Calculated properties

1. Nb6RhPt5 (space group Immm): r2SCAN real permittivity ε′ at 633 nm -7.6, imaginary part of the dielectric function at 633 nm 36
2. MgSn(BO3)2 (space group R-3): r2SCAN electron effective mass in the ab plane 0.58 m_e, c-axis electron effective mass 1.4 m_e
3. Ba2MgGa2P4 (space group C2/m): r2SCAN effective electron mass in the b direction 0.24 m_e, electron mass 15° off the a-axis 0.55 m_e, effective electron mass at 15° to the ab-plane normal 2.0 m_e
4. ScCu2Zn (space group P6_3/mmc): r2SCAN closest Cu–Zn contact distance 2.50 angstrom, closest Sc–Cu contact distance 2.68 angstrom
5. AgAu6Sn (space group Amm2): r2SCAN number of electrons in occupied 4d states per Ag atom 9.9, occupied Ag 4d band center relative to the Fermi level -4.76 eV, number of electrons in occupied 5d states per Au atom 9.8, occupied Au 5d band center relative to the Fermi level -4.49 eV, number of electrons in occupied 5s states per Sn atom 1.6, occupied Sn 5s band center relative to the Fermi level -7.64 eV
6. Zr3AlC2 MAX phase (space group P6_3/mmc): r2SCAN shear modulus μ 113 GPa, Young modulus 272 GPa, transverse contraction ratio 0.20, density 5.61 g/cm^3, B 150 GPa, universal elastic anisotropy index 0.05 [lab value: density 5.77 g/cm³ (theoretical density from lattice parameters)]
7. strontium magnesium tungstate (Sr2MgWO6) (space group P2_1/c): r2SCAN effective mass of electrons 1.40 m_e
8. V2Ru3Rh3 (space group Pmmm): r2SCAN electric field gradient (EFG) V_zz at vanadium nuclei 0.42 ×10²¹ V/m², electric field gradient asymmetry η at the vanadium nucleus 0.93, absolute value of the nuclear quadrupole coupling constant of vanadium 0.527 MHz, highest NQR transition frequency for V 0.103 MHz
9. Sc5Pd4Cu (space group P4/mmm): r2SCAN small-sphere absorption in water over the 400–700 nm range 31 μm²/μm³, small-sphere absorption in water over the 700–1350 nm range 6.0 μm²/μm³
10. AuIrI4 (space group C2/c): r2SCAN+rVV10 average Bader volume of Au 33.1 Å³, average Bader volume of Ir 18.5 Å³, average Bader volume of I 39.8 Å³
11. MgPdPt4 (space group P21/m): r2SCAN closest Mg–Pd contact distance 2.67 angstrom, minimum Pt–Pt interatomic distance 2.71 angstrom
12. Ba3ZrSn2O9 (space group P-3m1): r2SCAN Pugh's ratio B/G 1.60, compressional wave velocity 6.57 km/s, transverse sound velocity 3.84 km/s, Debye velocity 4.25 km/s, Debye temperature 521 K, minimum lattice thermal conductivity 1.3 W/m·K